Calculated properties

HfNbC2 (space group P4/mmm, No. 123)
functional: PBE
bulk modulus K: 270 GPa

AlB5Sb6 (space group Amm2, No. 38)
functional: PBE+D3(BJ)
volume: 23.0 Å³ per atom